SevenNet-0 (machine-learned potential) predicts that ScCu$_{2}$InO$_{4}$ (P2/m) has a volume per atom of 13.7 Å³/atom.
r2SCAN+D3(BJ) gives Sc$_{6}$Se$_{2}$Te$_{7}$ (C2/m) a D$_{calc}$ of 5.062 g/cc, a mean NN distance of 2.753 Å, a unit cell dimension a of 7.051 Å, a unit-cell parameter b of 12.22 Å, a lattice constant c of 10.30 Å and an interaxial angle β in the conventional cell of 102.5 °.
DFT (PBEsol) gives LaSc (P4/mmm) (-1% biaxial strain parallel to (001)) a unit cell dimension a of 3.582 Å, a lattice constant c of 4.431 Å, a D$_{calc}$ of 5.371 g/cc, a mean NN distance of 3.365 Å, a shortest La nearest-neighbour distance of 3.365 Å and a distance from La to its farthest first-shell neighbor of 3.582 Å.
PET-OMAD-S (machine-learned potential) predicts that tetragonal NaPPdSe₄ (No. 140) (-1% biaxial strain in the (100) plane) has an E$_{strain}$ of 1.046 meV/atom and a mean biaxial stress (tension positive) of -0.674 GPa.
PET-OMat-S (machine-learned potential) predicts that ordered Mg$_{0.25}$Zn$_{0.75}$O (P3m1) (+2.4% biaxial strain parallel to (11-20)) has a volume per atom of 12.7 Å³/atom.
SevenNet-0 (machine-learned potential) predicts that ordered AlSe$_{0.5}$S$_{0.5}$ (Pmn2$_{1}$) (remark: without LO-TO splitting) has a highest Γ-point phonon frequency of 411 1/cm.
WC predicts that Mn$_{4}$GaAlC$_{4}$ (C2/m) (remark: not the ground state) has a magnetic moment per atom of 0.90 μ_B/atom.
rev-vdW-DF2 gives InBr (Cmcm) (+2% [100] uniaxial strain, lateral dimensions fixed) an E$_{strain}$ of 0.902 meV/atom and a σ (uniaxial, tension positive) of 0.522 GPa.